Calculated properties

OH- and H-capped Si₀.₅Ge₀.₅(100) (OH on the Si, H on the Ge of each dimer, on alternate sides of the row), reaction O-H* + WF6 → O-WF5* + HF (first ligand exchange), 1.22 nm² cell
functional: r²SCAN+rVV10
remark: one random arrangement of the alloy
d(H–F) at the TS (bond formed): 1.08 Å
d(W–O) at the TS (bond formed): 2.00 Å
TS bond length of the O–H bond that is cleaved: 1.28 Å
TS bond length of the W–F bond that is cleaved: 2.18 Å
lower bound on the imaginary frequency of the transition state: 397 cm^-1